Task: estimate the DFT (r2SCAN) result for KTiTe2 (space group P-6m2).
Answer: calculated energy gap 0.22 eV

Task: estimate the r²SCAN+U result for BaCoGe₂O₆ (space group I4/m).
Answer: calculated energy gap 2.41 eV

Task: estimate the DFT (PBEsol) result for lithium orthoniobate (space group P6₃mc).
Answer: calculated energy gap 5.27 eV

Q: What does hybrid DFT (HSE06) give for Ca₂SbN₃ (space group C2/m)?
A: The calculated energy gap is 2.32 eV.

Task: estimate the r²SCAN+U result for the barium cobalt oxide Ba₃CoO₅ (space group I4/mcm).
Answer: calculated energy gap 0.98 eV

Q: What does r²SCAN0 give for the sodium zirconium fluoride Na₅Zr₂F₁₃ (space group C2/m)?
A: The calculated energy gap is 9.96 eV.

Task: estimate the GW (G0W0@HSE06) result for the Li-Sc-Cu-Ga compound LiScCuGa (space group F-43m) (start: HSE06).
Answer: calculated energy gap 0.16 eV

Q: What does r²SCAN+rVV10 give for fluorite-type europium dichloride?
A: The calculated energy gap is 1.27 eV.

Task: estimate the DFT (r2SCAN) result for the Hf-Co compound Hf₃Co (space group I-42m).
Answer: calculated energy gap 0.00 eV

Q: What does hybrid DFT (HSE06) give for the scandium thorium sulfide Sc₂ThS₄ (space group P2/m)?
A: The calculated energy gap is 0.00 eV.

Task: estimate the DFT (r2SCAN) result for Ba2LaInSe5 (space group Cmc21).
Answer: calculated energy gap 1.52 eV

Q: What does DFT-LDA give for the tungsten nickel boride WNiB₂ (space group Pnma)?
A: The calculated energy gap is 0.00 eV.

Task: estimate the DFT (PBE) result for antiperovskite manganese copper nitride (space group Pm-3m).
Answer: calculated energy gap 0.00 eV

Q: What does DD-r²SCANH with spin-orbit coupling give for RbZnP₃O₉ (space group R32)?
A: The calculated energy gap is 9.84 eV.

Q: What does hybrid DFT (HSE06) give for the rubidium potassium platinum carbide RbK₃Pt₂C₄ (space group P2₁/m)?
A: The calculated energy gap is 1.68 eV.

Task: estimate the r²SCAN+rVV10 result for the protactinium lead antimonide PaPbSb (space group P4/nmm).
Answer: calculated energy gap 0.00 eV

Q: What does r²SCANh give for SrCdO2 (space group R-3m)?
A: The calculated energy gap is 3.08 eV.

Q: What does hybrid DFT (HSE06) give for AlNbO4 (space group F-43m)?
A: The calculated energy gap is 6.58 eV.

Task: estimate the DD-r²SCANH with spin-orbit coupling result for the cesium nickel chloride Cs₂NiCl₆ (space group Fm-3m).
Answer: calculated energy gap 2.90 eV

Q: What does r²SCAN+rVV10 give for NaGd₃As₂S₂ (space group R-3m)?
A: The calculated energy gap is 0.38 eV.

Q: What does DFT (PBE) give for Hf2Ta2O9 (space group P-1)?
A: The calculated energy gap is 3.14 eV.

Q: What does hybrid DFT (HSE06) give for scandium trifluoride (space group P6/mmm)?
A: The calculated energy gap is 8.80 eV.

Q: What does DFT (r2SCAN) give for the europium iridium hydride Eu₂IrH₅ (space group I4mm)?
A: The calculated energy gap is 0.15 eV.

Q: What does r²SCAN+rVV10 give for the rubidium titanium bromide RbTiBr₃ (space group P6₃/mmc)?
A: The calculated energy gap is 0.76 eV.